amorphous Ge0.16Sb0.2Se0.64 was studied in r2SCAN+rVV10 (remark: a learned potential made the glass), where its harmonic heat capacity (100 K) equals 0.206 J/(g K), its harmonic heat capacity (150 K) equals 0.242 J/(g K), its harmonic heat capacity (200 K) equals 0.260 J/(g K), its harmonic heat capacity (250 K) equals 0.269 J/(g K), its harmonic heat capacity (300 K) equals 0.275 J/(g K) and its harmonic heat capacity (400 K) equals 0.280 J/(g K). amorphous Fe0.72Hf0.12B0.16 was studied in r2SCAN meta-GGA (remark: a learned potential made the glass), where its harmonic heat capacity (100 K) equals 0.193 J/(g K), its harmonic heat capacity (150 K) equals 0.264 J/(g K), its harmonic heat capacity (200 K) equals 0.305 J/(g K), its harmonic heat capacity (250 K) equals 0.331 J/(g K), its harmonic heat capacity (300 K) equals 0.347 J/(g K) and its harmonic heat capacity (400 K) equals 0.365 J/(g K). Within r2SCAN+rVV10, amorphous In0.66Sn0.23Al0.11O1.615 (remark: a learned potential made the glass) is found to have a harmonic heat capacity (500 K) of 0.445 J/(g K) and a harmonic heat capacity (600 K) of 0.459 J/(g K). amorphous Co0.55Zr0.15B0.05P0.25 was studied in r2SCAN meta-GGA (remark: a learned potential made the glass), where its harmonic heat capacity (500 K) equals 0.437 J/(g K) and its harmonic heat capacity (600 K) equals 0.444 J/(g K). amorphous Zr0.63Si0.31Hf0.06O2 was studied in r2SCAN+rVV10 (remark: a learned potential made the glass), where its harmonic heat capacity (500 K) equals 0.590 J/(g K) and its harmonic heat capacity (600 K) equals 0.616 J/(g K). Within r2SCAN+rVV10, amorphous AlMgBSiOxNy (Al:Mg:B:Si = 61:17:14:8, O:N = 88:12) (remark: a learned potential made the glass) is found to have a harmonic heat capacity (500 K) of 1.05 J/(g K) and a harmonic heat capacity (600 K) of 1.11 J/(g K). amorphous SiAlOxNy (Si:Al = 73:27, O:N = 42:58) was studied in r2SCAN+rVV10 (remark: a learned potential made the glass), where its harmonic heat capacity (100 K) equals 0.190 J/(g K), its harmonic heat capacity (150 K) equals 0.347 J/(g K), its harmonic heat capacity (200 K) equals 0.490 J/(g K), its harmonic heat capacity (250 K) equals 0.614 J/(g K), its harmonic heat capacity (300 K) equals 0.717 J/(g K) and its harmonic heat capacity (400 K) equals 0.871 J/(g K). Within r2SCAN+rVV10, amorphous Hf62Si38 oxide (remark: a learned potential made the glass) is found to have a harmonic heat capacity (100 K) of 0.136 J/(g K), a harmonic heat capacity (150 K) of 0.204 J/(g K), a harmonic heat capacity (200 K) of 0.260 J/(g K), a harmonic heat capacity (250 K) of 0.303 J/(g K), a harmonic heat capacity (300 K) of 0.337 J/(g K) and a harmonic heat capacity (400 K) of 0.385 J/(g K). amorphous Mg0.4Ti0.21Zr0.18B0.21 was studied in r2SCAN meta-GGA (remark: a learned potential made the glass; the alloy has partly unmixed), where its harmonic heat capacity (100 K) equals 0.304 J/(g K), its harmonic heat capacity (150 K) equals 0.417 J/(g K), its harmonic heat capacity (200 K) equals 0.485 J/(g K), its harmonic heat capacity (250 K) equals 0.528 J/(g K), its harmonic heat capacity (300 K) equals 0.557 J/(g K) and its harmonic heat capacity (400 K) equals 0.590 J/(g K). amorphous W0.5Ta0.24B0.26 was studied in r2SCAN meta-GGA (remark: a learned potential made the glass), where its harmonic heat capacity (500 K) equals 0.170 J/(g K) and its harmonic heat capacity (600 K) equals 0.173 J/(g K). Within r2SCAN+rVV10, amorphous Ti0.63La0.37O1.815 (remark: a learned potential made the glass) is found to have a harmonic heat capacity (500 K) of 0.567 J/(g K) and a harmonic heat capacity (600 K) of 0.586 J/(g K). amorphous In64Sn36 oxide was studied in r2SCAN+rVV10 (remark: a learned potential made the glass), where its harmonic heat capacity (500 K) equals 0.422 J/(g K) and its harmonic heat capacity (600 K) equals 0.435 J/(g K). amorphous As40Ge25Se35 was studied in r2SCAN+rVV10 (remark: a learned potential made the glass), where its harmonic heat capacity (100 K) equals 0.220 J/(g K), its harmonic heat capacity (150 K) equals 0.268 J/(g K), its harmonic heat capacity (200 K) equals 0.291 J/(g K), its harmonic heat capacity (250 K) equals 0.304 J/(g K), its harmonic heat capacity (300 K) equals 0.311 J/(g K) and its harmonic heat capacity (400 K) equals 0.319 J/(g K). amorphous La0.59Hf0.29Al0.12O1.645 was studied in r2SCAN+rVV10 (remark: a learned potential made the glass), where its harmonic heat capacity (100 K) equals 0.154 J/(g K), its harmonic heat capacity (150 K) equals 0.219 J/(g K), its harmonic heat capacity (200 K) equals 0.267 J/(g K), its harmonic heat capacity (250 K) equals 0.300 J/(g K), its harmonic heat capacity (300 K) equals 0.324 J/(g K) and its harmonic heat capacity (400 K) equals 0.353 J/(g K). Within r2SCAN+rVV10, amorphous Ge20Se59Te21 (remark: a learned potential made the glass) is found to have a harmonic heat capacity (100 K) of 0.202 J/(g K), a harmonic heat capacity (150 K) of 0.238 J/(g K), a harmonic heat capacity (200 K) of 0.255 J/(g K), a harmonic heat capacity (250 K) of 0.264 J/(g K), a harmonic heat capacity (300 K) of 0.270 J/(g K) and a harmonic heat capacity (400 K) of 0.276 J/(g K). amorphous Al0.59Sr0.31Si0.1O1.395 was studied in r2SCAN+rVV10 (remark: a learned potential made the glass), where its harmonic heat capacity (100 K) equals 0.244 J/(g K), its harmonic heat capacity (150 K) equals 0.365 J/(g K), its harmonic heat capacity (200 K) equals 0.463 J/(g K), its harmonic heat capacity (250 K) equals 0.541 J/(g K), its harmonic heat capacity (300 K) equals 0.603 J/(g K) and its harmonic heat capacity (400 K) equals 0.690 J/(g K). Within r2SCAN+rVV10, amorphous Mg0.38Al0.31Si0.31O1.465 (remark: a learned potential made the glass) is found to have a harmonic heat capacity (500 K) of 1.02 J/(g K) and a harmonic heat capacity (600 K) of 1.08 J/(g K). amorphous Fe73P18Hf9 was studied in r2SCAN meta-GGA (remark: a learned potential made the glass), where its harmonic heat capacity (500 K) equals 0.386 J/(g K) and its harmonic heat capacity (600 K) equals 0.390 J/(g K). Within r2SCAN+rVV10, amorphous Si75B25 oxynitride with 47% N (remark: a learned potential made the glass) is found to have a harmonic heat capacity (100 K) of 0.215 J/(g K), a harmonic heat capacity (150 K) of 0.368 J/(g K), a harmonic heat capacity (200 K) of 0.507 J/(g K), a harmonic heat capacity (250 K) of 0.630 J/(g K), a harmonic heat capacity (300 K) of 0.736 J/(g K) and a harmonic heat capacity (400 K) of 0.901 J/(g K). Within r2SCAN+rVV10, amorphous Si0.61B0.28Al0.11O1.805 (remark: a learned potential made the glass; the cells have voids) is found to have a harmonic heat capacity (500 K) of 1.03 J/(g K) and a harmonic heat capacity (600 K) of 1.10 J/(g K). amorphous Sb16Te64Se20 was studied in r2SCAN+rVV10 (remark: a learned potential made the glass), where its harmonic heat capacity (500 K) equals 0.211 J/(g K) and its harmonic heat capacity (600 K) equals 0.212 J/(g K). amorphous Sn73Ga21Zr6 oxide was studied in r2SCAN+rVV10 (remark: a learned potential made the glass), where its harmonic heat capacity (100 K) equals 0.160 J/(g K), its harmonic heat capacity (150 K) equals 0.243 J/(g K), its harmonic heat capacity (200 K) equals 0.309 J/(g K), its harmonic heat capacity (250 K) equals 0.358 J/(g K), its harmonic heat capacity (300 K) equals 0.395 J/(g K) and its harmonic heat capacity (400 K) equals 0.441 J/(g K). Within r2SCAN+rVV10, amorphous Ta0.75La0.25O2.25 (remark: a learned potential made the glass) is found to have a harmonic heat capacity (500 K) of 0.348 J/(g K) and a harmonic heat capacity (600 K) of 0.360 J/(g K). amorphous Ti0.68Nb0.18Al0.14O2.02 was studied in r2SCAN+rVV10 (remark: a learned potential made the glass), where its harmonic heat capacity (100 K) equals 0.225 J/(g K), its harmonic heat capacity (150 K) equals 0.367 J/(g K), its harmonic heat capacity (200 K) equals 0.481 J/(g K), its harmonic heat capacity (250 K) equals 0.569 J/(g K), its harmonic heat capacity (300 K) equals 0.634 J/(g K) and its harmonic heat capacity (400 K) equals 0.720 J/(g K). Within r2SCAN+rVV10, amorphous Si0.92Ge0.08O2 (remark: a learned potential made the glass; the cells have voids) is found to have a harmonic heat capacity (100 K) of 0.248 J/(g K), a harmonic heat capacity (150 K) of 0.391 J/(g K), a harmonic heat capacity (200 K) of 0.512 J/(g K), a harmonic heat capacity (250 K) of 0.614 J/(g K), a harmonic heat capacity (300 K) of 0.700 J/(g K) and a harmonic heat capacity (400 K) of 0.832 J/(g K). Within r2SCAN+rVV10, amorphous C–H (95 at.% C and 5 at.% H, 2.440 g/cc) (remark: a learned potential made the glass) is found to have a harmonic heat capacity (100 K) of 0.119 J/(g K), a harmonic heat capacity (150 K) of 0.264 J/(g K), a harmonic heat capacity (200 K) of 0.431 J/(g K), a harmonic heat capacity (250 K) of 0.601 J/(g K), a harmonic heat capacity (300 K) of 0.765 J/(g K) and a harmonic heat capacity (400 K) of 1.06 J/(g K). amorphous W0.49Zn0.29Al0.22 was studied in r2SCAN meta-GGA (remark: a learned potential made the glass; some cells are partly ordered), where its harmonic heat capacity (100 K) equals 0.134 J/(g K), its harmonic heat capacity (150 K) equals 0.169 J/(g K), its harmonic heat capacity (200 K) equals 0.186 J/(g K), its harmonic heat capacity (250 K) equals 0.196 J/(g K), its harmonic heat capacity (300 K) equals 0.202 J/(g K) and its harmonic heat capacity (400 K) equals 0.208 J/(g K). Within r2SCAN+rVV10, amorphous Si62B31Al7 oxide (remark: a learned potential made the glass) is found to have a harmonic heat capacity (100 K) of 0.284 J/(g K), a harmonic heat capacity (150 K) of 0.435 J/(g K), a harmonic heat capacity (200 K) of 0.565 J/(g K), a harmonic heat capacity (250 K) of 0.677 J/(g K), a harmonic heat capacity (300 K) of 0.773 J/(g K) and a harmonic heat capacity (400 K) of 0.924 J/(g K). Within r2SCAN+rVV10, amorphous Ge0.12Sb0.11Te0.72Se0.05 (remark: a learned potential made the glass) is found to have a harmonic heat capacity (500 K) of 0.210 J/(g K) and a harmonic heat capacity (600 K) of 0.210 J/(g K). amorphous Al70Mg24La6 oxide was studied in r2SCAN+rVV10 (remark: a learned potential made the glass), where its harmonic heat capacity (500 K) equals 0.914 J/(g K) and its harmonic heat capacity (600 K) equals 0.958 J/(g K). amorphous Si0.05Te0.49Se0.46 was studied in r2SCAN+rVV10 (remark: a learned potential made the glass), where its harmonic heat capacity (100 K) equals 0.192 J/(g K), its harmonic heat capacity (150 K) equals 0.217 J/(g K), its harmonic heat capacity (200 K) equals 0.229 J/(g K), its harmonic heat capacity (250 K) equals 0.235 J/(g K), its harmonic heat capacity (300 K) equals 0.239 J/(g K) and its harmonic heat capacity (400 K) equals 0.243 J/(g K). Within r2SCAN+rVV10, amorphous La73Hf27 oxide (remark: a learned potential made the glass) is found to have a harmonic heat capacity (100 K) of 0.156 J/(g K), a harmonic heat capacity (150 K) of 0.219 J/(g K), a harmonic heat capacity (200 K) of 0.262 J/(g K), a harmonic heat capacity (250 K) of 0.292 J/(g K), a harmonic heat capacity (300 K) of 0.311 J/(g K) and a harmonic heat capacity (400 K) of 0.335 J/(g K).